{"formula": "Cd3Zn2Se4Te", "sg": "Cm", "xc": "Stillinger-Weber (force field)", "remark": "without LO-TO splitting", "maximum zone-center phonon frequency (no LO-TO splitting) [cm⁻¹]": 314}
{"formula": "scandium niobium silicide (ScNbSi2)", "sg": "Pmc2_1", "xc": "MACE-MPA-0 (machine-learned potential)", "remark": "without LO-TO splitting", "maximum zone-center phonon frequency (no LO-TO splitting) [cm⁻¹]": 371}
{"formula": "InAlCTe", "sg": "R3m", "xc": "PBEsol", "remark": "without LO-TO splitting", "maximum zone-center phonon frequency (no LO-TO splitting) [cm⁻¹]": 687}
{"formula": "Cd2HgS2Se", "sg": "Cm", "xc": "PET-MAD-S 1.6 (machine-learned potential)", "remark": "without LO-TO splitting", "maximum zone-center phonon frequency (no LO-TO splitting) [cm⁻¹]": 279}
{"formula": "Al3PAs2", "sg": "I-4m2", "xc": "SevenNet-0 (machine-learned potential)", "remark": "without LO-TO splitting", "maximum zone-center phonon frequency (no LO-TO splitting) [cm⁻¹]": 393}
{"formula": "Fe2CoNi", "sg": "Cm", "xc": "EAM (force field)", "remark": "without LO-TO splitting", "maximum zone-center phonon frequency (no LO-TO splitting) [cm⁻¹]": 295}
{"formula": "β-Sn3N4", "sg": "P63/m", "xc": "PBE", "remark": "without LO-TO splitting", "maximum zone-center phonon frequency (no LO-TO splitting) [cm⁻¹]": 728}
{"formula": "ZrMoN2", "sg": "P-6m2", "xc": "PBE", "remark": "without LO-TO splitting", "maximum zone-center phonon frequency (no LO-TO splitting) [cm⁻¹]": 597}
{"formula": "barium manganese oxide (Ba2MnO3)", "sg": "C2/c", "xc": "PBE", "remark": "not the ground state; without LO-TO splitting", "maximum zone-center phonon frequency (no LO-TO splitting) [cm⁻¹]": 538}
{"formula": "WMoS2Se2", "sg": "Pm", "xc": "PBE+D3(BJ)", "remark": "without LO-TO splitting", "maximum zone-center phonon frequency (no LO-TO splitting) [cm⁻¹]": 429}
{"formula": "HfZrCN", "sg": "P3m1", "xc": "PBE", "remark": "without LO-TO splitting", "maximum zone-center phonon frequency (no LO-TO splitting) [cm⁻¹]": 682}
{"formula": "Ti2Mo5 intermetallic", "sg": "C2/m", "xc": "EAM (force field)", "remark": "without LO-TO splitting", "maximum zone-center phonon frequency (no LO-TO splitting) [cm⁻¹]": 308}